When the reaction Sn* + CH3OH(g) → Sn(OCH3)* + H* (on O) at a top Sn atom (originally bonded to 5 O) on bare rutile SnO2(110) (1.29 nm² cell) is calculated with RPBE//r2SCAN+rVV10 (remark: not checked against measurements; sensitive to the slab's thickness), the reaction energy of the ligand's uptake is -0.99 eV.
We ran HSE06 on r2SCAN geometries on Si3Ge in the P-4m2 structure with 2.08% substitution of Si by Al (7.5×10²⁰ cm⁻³) (ordered alloy, periodic array of neutral dopants, site beside 2 Si and 2 Ge, at the undoped r2SCAN lattice, site symmetry mm2, no spin-orbit coupling) (remark: not checked against measurements; another form is close in energy, and other methods may prefer it) and found that its shift of the valence band edge on doping (aligned at the host's cores) is 0.144 eV, its spectral weight kept by the valence band edge is 96 %, its share of the valence band edge on Al is 2.1 %, its shift of the conduction band edge on doping (aligned at the host's cores) is 0.053 eV, its spectral weight kept by the conduction band edge is 99 % and its share of the conduction band edge on Al is 0.9 %.
When the reaction O-H* + Zr(NEtMe)4 → O-Zr(NEtMe)3* + HNEtMe (first ligand exchange) on hydroxylated α-Al2O3(0001) with 15.3 bridging OH/nm² (slab model with a 1.37 nm² lateral cell) is calculated with ωB97M-V//r2SCAN+rVV10 (remark: r2SCAN+rVV10 missed its lab check on barriers), the activation barrier (from the adsorbed state) is 0.50 eV, the transition-state energy (relative to the separated reactants) is -0.90 eV and the reverse barrier (from the adsorbed products) is 0.04 eV.
We ran scalar-relativistic Hartree-Fock on the Ag–Pb pair (neutral atoms, isolated) (collision treated classically, repulsive wall only, lowest state found, as a function of relative translational energy) (remark: not checked against measurements) and found that its momentum-transfer cross section (at 100 eV) is 5.87 Å², its momentum-transfer cross section (at 300 eV) is 3.87 Å², its momentum-transfer cross section (at 1000 eV) is 2.22 Å² and its momentum-transfer cross section (at 3000 eV) is 1.24 Å².
When a surface Hf atom (bonded to 6 O, and to O of the adsorbate; 1.3 Å below the adsorbate-free surface's top heavy atom) beside the adsorbed product of the step MoO2Cl2 → MoO2Cl* + Cl* on bare (-111) surface of monoclinic HfO2 (surface coverage 0.76 nm⁻²) is calculated with r2SCAN+rVV10 (remark: the product may have lower forms), the shortest bond length Hf-O is 2.04 Å, the longest bond length Hf-O is 2.23 Å and the bond length Hf-O (to the adsorbate) is 2.29 Å.
We ran PBE0-D3(BJ) on gaseous W(NEtMe)5 and found that its dipole moment is 1.60 D, its HOMO energy is -3.79 eV, its theoretical HOMO-LUMO gap is 2.90 eV, its zero-point energy is 1453.3 kJ/mol, its standard entropy at 298 K is 794 J/(mol K) and its harmonic wavenumber of the strongest infrared band is 1017 cm-1.
When electron-attachment-induced CO loss from gas-phase CoBr(CO)2 giving CoBr(CO)⁻ is calculated with ωB97M-V//ωB97X-D3(BJ) (remark: not checked against measurements; spin-contaminated), the thermochemical threshold energy at 0 K is -0.82 eV.
When an O atom (bonded to 2 In and 1 Ga; 2.78 Å from the defect) at interstitial H (charge -1; as H on metal; nearest metals Zn at 1.8 Å, In at 1.9 Å, In at 2.8 Å, Zn at 3.1 Å and Ga at 3.3 Å) in amorphous 3:1:2 indium-gallium-zinc oxide is calculated with r2SCAN (remark: such values missed their lab check; a learned potential made the glass; usually not the lowest form at this charge), the quadrupole coupling C_Q of ¹⁷O is 4.71 MHz and the field-gradient asymmetry η is 0.67.
We ran PBEsol on Cu_i diffusion in ordered Hf0.5Zr0.5O2 (Pc, #7) (an ordered alloy, path: the lowest for long-range travel along one line, charge +2) (remark: not checked against measurements) and found that its migration barrier is 1.76 eV.
When the aqueous cleavage of the Si-O bond of Si(C3H7)(OH)2-OSiH3 (a cluster model of a low-k film or a silane's monolayer) by water (3 further explicit waters, in pure water, an alternative to the lowest path found, associative path) is calculated with PBE0-D3(BJ)/SMD//B3LYP-D4 (remark: this method missed its lab check), the Gibbs energy barrier at 25 °C (largest rise from the reactants or any minimum reached first) is 111.0 kJ/mol.
We ran rev-vdW-DF2//r2SCAN+rVV10 on the etch step (*Si)3SiH + Br2(g) → (*Si)2SiHBr + *SiBr (Br2 breaking the Si-Si back bond) on Si(111), with one H on each top Si atom (1.15 nm² cell) (remark: not checked against measurements) and found that its adsorption energy before reaction (negative if bound) is -0.32 eV.
When the reaction O-H* + Ta(NtBu)(NMe2)3 → O-Ta(NtBu)(NMe2)2* + HNMe2 (Ta(NtBu)(NMe2)3 = (tert-butylimido)tris(dimethylamido)tantalum) on a-SiO2 slab with 4.1 surface OH per nm² (lateral cell area 1.45 nm², under 10 Pa of gas) is calculated with transition-state theory on HSE06-D3(BJ)//r2SCAN+rVV10 (remark: not checked against measurements; one patch of a glass that a learned potential made; the slab has a lower form), the Arrhenius activation energy of desorption of the gaseous product (250 °C) is 0.54 eV and the log10 of the rate constant of desorption of the gaseous product in s⁻¹ (250 °C) is 13.0.
We ran scalar-relativistic r2SCAN on an isolated pair of neutral Ca and W atoms (lowest electronic state found) and found that its highest occupied orbital energy (2.2 Å apart) is -2.92 eV, its highest occupied orbital energy (2.4 Å apart) is -3.38 eV and its highest occupied orbital energy (2.6 Å apart) is -3.43 eV.
We ran HSE06 on a Ga dangling bond (backed by three As) near the interface of HfO2 on GaAs(110) (0.9 Å into the GaAs from interface 2, the lower (110) face of GaAs against HfO2) (remark: one site in one model; this method failed its lab check on Si and SiC) and found that its transition level above valence band of amorphous HfO2 (0/-1) is 4.25 eV and its transition level below conduction band of amorphous HfO2 (0/-1) is 1.31 eV.
We ran rev-vdW-DF2 on the reaction RhCp(CO)* → Rh(Cp)* + CO* on Rh(111) (remark: this method missed its lab check) and found that its activation barrier from the adsorbed reactant is 0.23 eV.
We ran r2SCAN on interstitial O in β-Si3N4 (P63/m) (charge -2) and found that its distance from O to Si (the 2 nearest Si) is 1.76 Å, its stretching force constant between O and Si (the 2 nearest Si) is 8.3 eV/Å², its distance from O to N (the nearest N) is 2.27 Å, its stretching force constant between O and N (the nearest N) is 11.3 eV/Å², its distance from O to N (the 2nd nearest N) is 2.41 Å and its stretching force constant between O and N (the 2nd nearest N) is 7.2 eV/Å².
We ran LAK on r2SCAN geometries on a Zn atom (bonded to 4 O at 1.94 to 2.12 Å) in amorphous 5:1:6 indium-gallium-zinc oxide (melt-quench model no. 2, without defects) (remark: such values missed their lab check; a learned potential made the glass; the sign means little, as η is near 1) and found that its quadrupole coupling C_Q of ⁶⁷Zn is 28.1 MHz.
We ran B2GP-PLYP-D3(BJ)//ωB97X-D3(BJ) on the gas-phase electron-impact dissociative ionization e + CCl2I2 → CCl2I⁺ + I + 2e (remark: this method's mean absolute error is over its lab check's limit) and found that its thermochemical threshold energy at 0 K is 9.37 eV.
We ran HSE06 on interstitial C in C (Fd-3m) (in its lowest form at each charge) and found that its relaxation volume (charge -1, Fermi level at the valence band top) is 10.7 Å³, its relaxation volume (charge -1, Fermi level at the conduction band bottom) is 9.8 Å³, its slope of the formation energy with tensile biaxial strain in the (001) plane (charge -1, Fermi level at the valence band top, minimum over orientations) is -852 meV/%, its slope of the formation energy with tensile biaxial strain in the (001) plane (charge -1, Fermi level at the valence band top, maximum over orientations) is -138 meV/%, its slope of the formation energy with tensile strain under uniaxial stress along [110] (charge -1, Fermi level at the valence band top, minimum over orientations) is -422 meV/% and its slope of the formation energy with tensile strain under uniaxial stress along [110] (charge -1, Fermi level at the valence band top, maximum over orientations) is -68 meV/%.
When an O atom (bonded to 2 Ga and 2 Zn; to 2 Ga and 1 Zn without the defect; 3.44 Å from the defect) at interstitial H (charge -1; as a hydroxyl; nearest metals Zn at 2.3 Å, Zn at 2.4 Å, Ga at 2.6 Å, Ga at 2.6 Å and Ga at 2.9 Å) in amorphous Ga-Zn oxide (Ga:Zn = 1:2) is calculated with HSE06 on r2SCAN geometries (remark: such values missed their lab check; a learned potential made the glass; metals trap two of the electrons, and in HSE06 such forms are almost never as stable as charge +1), the quadrupole coupling C_Q of ¹⁷O is 3.64 MHz.
We ran r2SCAN-D4//ωB97X-D3(BJ) on electron-impact dissociative attachment of SiHClI2 gas forming SiHI2 and Cl⁻ (remark: not checked against measurements) and found that its thermochemical threshold energy at 0 K is 0.76 eV.
We ran r2SCAN on a Zn atom (bonded to 4 O at 1.95 to 2.13 Å) in amorphous 3:1:1 indium-gallium-zinc oxide (melt-quench model no. 1, without defects) (remark: such values missed their lab check; a learned potential made the glass) and found that its quadrupole coupling C_Q of ⁶⁷Zn is 25.0 MHz and its field-gradient asymmetry η is 0.58.
When Ir(EtCp)(chd) adsorbed on Ir(111) precovered with 5.0 O per nm² (1.61 nm² cell, chd: 1,3-cyclohexadiene) is calculated with rev-vdW-DF2 (remark: an adsorbed state may be short-lived), the shortest bond from adsorbate C to surface Ir is 2.33 Å, the longest C-C bond length within the adsorbate is 1.54 Å and the longest Ir-C bond length within the adsorbate is 2.41 Å.
We ran r2SCAN-D4//ωB97X-D3(BJ) on electron-impact dissociative attachment of SiOFBr gas forming SiOF and Br⁻ (remark: not checked against measurements) and found that its thermochemical threshold energy at 0 K is 0.31 eV.
When the gas-phase dissociative ionization e⁻ + GeCl3(NMe2) → GeCl2(NMe2) + Cl⁺ + 2 e⁻ is calculated with r2SCAN-D4//ωB97X-D3(BJ) (remark: not checked against measurements), the thermochemical threshold energy at 0 K is 16.64 eV.
When the gas-phase DEA channel AlCl3(thf) + e⁻ → Cl⁻ + AlCl2(thf) (thf: tetrahydrofuran) is calculated with PBE0-D3(BJ)//ωB97X-D3(BJ) (remark: not checked against measurements), the thermochemical threshold energy at 0 K is 1.72 eV.
When CH3N adsorbed on the Al/Ni-terminated NiAl(110) surface is calculated with rev-vdW-DF2, the shortest bond from adsorbate N to surface Al is 1.90 Å, the shortest bond from adsorbate N to surface Ni is 1.99 Å, the C-H bond length within the adsorbate is 1.10 Å and the C-N bond length within the adsorbate is 1.47 Å.
When F⁻ formation from gas-phase SnFCl3⁻ by neutral loss of SnCl3 is calculated with ωB97M-V//ωB97X-D3(BJ) (remark: not checked against measurements), the dissociation energy at 0 K is 3.75 eV.
We ran ωB97X-D3(BJ) on gaseous InMe(OH)2⁺ (doublet, cation of: dihydroxo(methyl)indium) and found that its zero-point energy is 1.681 eV.
When one CH4 molecule in amorphous hydrogenated silicon carbonitride (a-SiCN:H) containing 39 at.% hydrogen (Si36N22C28H54 model) (most favorable site in one cell, center to nearest glass atom 2.33 Å before insertion, shortest contact after insertion 2.15 Å for H–H, no thermal motion) is calculated with r2SCAN+rVV10 (remark: the glass is a bond-switching model), the harmonic wavenumber of the guest with the glass held still (13th highest mode) is 170 cm-1, the harmonic wavenumber of the guest with the glass held still (14th highest mode) is 150 cm-1 and the harmonic wavenumber of the guest with the glass held still (15th highest mode) is 130 cm-1.
When gaseous In(MeCp)⁻ (doublet, anion of: (methylcyclopentadienyl)indium) is calculated with ωB97X-D3(BJ) (remark: more diffuse functions might bind the anion more; the ion is at best metastable), the zero-point energy is 2.971 eV.
We ran B2GP-PLYP-D3(BJ)//ωB97X-D3(BJ) on the gas-phase ion-pair formation e⁻ + GeMe3(StBu) → GeMe3⁺ + StBu⁻ + e⁻ (remark: not checked against measurements) and found that its thermochemical threshold energy at 0 K is 7.70 eV.